Simulation summary

PBEsol run on Ta3Mo8 in C2/m, (100) surface, 11.3 Å film finished: surface formation energy = 3.8 J m-2
r2SCAN+SOC run on Pd2Zn3 in R-3m (remark: doubtful) finished: DOS near EF (about ±0.4 eV) = 0.208 states/eV per atom
r2SCAN run on LaRuFeP2 in I-4m2 finished: volume per atom = 17 Å3/atom
r2SCAN run on VNi2Ga in I4/mmm finished: DOS near EF (about ±0.2 eV) = 0.772 states/eV per atom, average vF = 2.342 10⁵ m/s
HSE06 run on AgSn in I4/m, (100) surface plane, 5.3 Å film (remark: doubtful: it includes the strain energy of another functional's geometry) finished: surface formation energy = 0.5 J m-2
r2SCAN run on φ-AgIn2 in I4/mcm, Zr_In defect, 1 in 16 finished: unit-cell parameter a = 6.859 angstrom, c-axis lattice parameter = 5.659 angstrom, ⟨d⟩ from the doped site to its 15 NNs = 3.318 angstrom, ΔV_atom/V_atom = -1.430 %
HSE06 run on FeRh2Co in I-4m2 finished: computed electronic band gap = 0.0 eV
r2SCAN run on BaCdO2 in Pnma, (001) surface plane, 17.9 Å film finished: surface formation energy = 0.9 J m-2